Q: What does PBEsol give for Pb4GeSeTe4 [R3m, no. 160] (+0.8% biaxial strain in the (0001) plane)?
A: The calculated band gap is 0.47 eV.

Q: What does PBEsol give for NaLiMn4S8 [F-43m, no. 216] (-0.5% biaxial strain in the (110) plane)?
A: The total magnetic moment per atom is 0.71 Bohr magnetons per atom.